| Crystal | Space group | Case | Functional | Remark | Result |
|---|---|---|---|---|---|
| quartz (SiO₂) | #154 | arsenic substituting for silicon adjacent to tin substituting for silicon (As_Si–Sn_Si), q = 0, S = 1/2, approximately C1 symmetry | PBEsol on HSE06 geometries | this charge is never the stable one | summed spin population Σρ(As) 0.40 electrons; summed spin population Σρ(O) 0.57 electrons; summed spin population Σρ(Si) 0.03 electrons; summed spin population Σρ(Sn) 0.00 electrons |
| zincblende GaAs | - | nitrogen substituting for arsenic adjacent to oxygen substituting for arsenic (N_As–O_As), 0 charge state, S = 1/2, symmetry close to Cs | PBEsol on HSE06 geometries | this charge is never the stable one | summed spin population Σρ(As) 0.32 electrons; summed spin population Σρ(Ga) 0.55 electrons; summed spin population Σρ(N) 0.08 electrons; summed spin population Σρ(O) 0.05 electrons |
| wurtzite GaN | P63mc | As on N's site next to Mn on Ga's site, charge 0, spin 2, about C3v symmetry | PBEsol on HSE06 geometries | - | summed spin population Σρ(As) -0.09 electrons; summed spin population Σρ(Ga) 0.14 electrons; summed spin population Σρ(Mn) 3.58 electrons; summed spin population Σρ(N) 0.37 electrons |